First-principles data

| Crystal | Symmetry | System | Functional | Remark | Result |
|---|---|---|---|---|---|
| Ti | Fm-3m, cubic | (110) surface, 11.5 Å slab | GGA-PBEsol | - | density of states within about 0.2 eV of the Fermi level 1.552 states/eV per atom |
| TiVO4 | P-42_1m, tetragonal | (100) surface, 6.8 Å slab | PW91 | doubtful | density of states within about 0.2 eV of the Fermi level 0.271 states/eV per atom; spin polarisation near the Fermi level 89.13 % |
| CuO | P4_2/mmc, tetragonal | - | GGA-PBE | - | density of states within about 0.2 eV of the Fermi level 0.549 states/eV per atom; mean Fermi velocity 3.020 10⁵ m/s |
| CrAs | Pnma, orthorhombic | (100) surface, 11.2 Å slab | r²SCAN | doubtful: the cells may differ in a second way, such as a distortion that only some of them made, so their differences needn't come from the stated change | density of states within about 0.2 eV of the Fermi level 0.466 states/eV per atom; spin polarisation near the Fermi level 33.93 %; largest spin moment on one atom 3.561 μB |
| Ti2CN | Pmmn, orthorhombic | - | r²SCAN | - | density of states within about 0.2 eV of the Fermi level 0.268 states/eV per atom |
| W2Mo | Fmmm, orthorhombic | - | GGA-PBE | - | density of states within about 0.2 eV of the Fermi level 0.488 states/eV per atom; mean Fermi velocity 7.861 10⁵ m/s |
| TiTa2Si6 | C222, orthorhombic | (001) surface, 19.8 Å slab | GGA-PBE | - | density of states within about 0.2 eV of the Fermi level 0.505 states/eV per atom |
| BaAlSi | P-6m2, hexagonal | (11-20) surface, 8.6 Å slab | GGA-PBEsol | - | density of states within about 0.2 eV of the Fermi level 0.607 states/eV per atom |
| 3R-TaS2 | - | 2D form, 1-layer-thick film | GGA-PBE | - | density of states within about 0.2 eV of the Fermi level 0.732 states/eV per atom |
| NbTi | Cmmm | (100) surface, 8.1 Å film | GGA-PBE | - | density of states within about 0.2 eV of the Fermi level 1.306 states/eV per atom |
| MgCuO2 | Pmn2_1, orthorhombic | (100) surface, 5.0 Å slab | GGA-PBEsol | - | density of states within about 0.2 eV of the Fermi level 0.459 states/eV per atom; spin polarisation near the Fermi level -66.29 %; largest spin moment on one atom 0.606 μB |
| CoNiGeSi | P2_1, monoclinic | (100) surface, 13.7 Å slab | WC | - | density of states within about 0.2 eV of the Fermi level 0.549 states/eV per atom |
| Ti2NbN3 | I4/mmm, tetragonal | (001) surface, 12.8 Å slab | LDA (VWN) | - | density of states within about 0.2 eV of the Fermi level 0.510 states/eV per atom |
| FeCoNi | I4mm, tetragonal | (100) surface, 4.9 Å slab | GGA-PBEsol | - | density of states within about 0.2 eV of the Fermi level 1.235 states/eV per atom; spin polarisation near the Fermi level -70.25 %; largest spin moment on one atom 2.811 μB |
| MnP-type MoAs | - | (100) surface, 9.1 Å slab | GGA-PBE | - | density of states within about 0.2 eV of the Fermi level 0.806 states/eV per atom |
| ZrN | - | (10-10) film, about 8 Å thick, with As for the outermost N | GGA-PBE | - | density of states within about 0.2 eV of the Fermi level 0.470 states/eV per atom |
| Mg2Zn | C2/c | (110) surface, 8.6 Å film | WC | - | density of states within about 0.2 eV of the Fermi level 0.477 states/eV per atom |
| TiNiS2 | Imm2, orthorhombic | (010) surface, 11.2 Å slab | LDA | - | density of states within about 0.2 eV of the Fermi level 0.560 states/eV per atom |
| Ta2AsP | Imm2 | (010) surface, 6.8 Å film | GGA-PBE | - | density of states within about 0.2 eV of the Fermi level 0.506 states/eV per atom |
| BeHg2Zn | P2_1, monoclinic | - | GGA-PBEsol | - | density of states within about 0.2 eV of the Fermi level 0.276 states/eV per atom |
| PtCuAl3 | P3m1, trigonal | (11-20) surface, 6.3 Å slab | GGA-PBEsol | - | density of states within about 0.2 eV of the Fermi level 0.331 states/eV per atom |
| SnCSi6 | R3m, rhombohedral | (11-20) surface, 7.5 Å slab | GGA-PBEsol | - | density of states within about 0.2 eV of the Fermi level 0.211 states/eV per atom |
| Sn2CGe | P3m1 | - | SCAN | - | density of states within about 0.2 eV of the Fermi level 0.200 states/eV per atom; mean Fermi velocity 3.963 10⁵ m/s |
| WGeSi | I4mm | (110) surface, 11.5 Å film | GGA-PBEsol | - | density of states within about 0.2 eV of the Fermi level 0.587 states/eV per atom |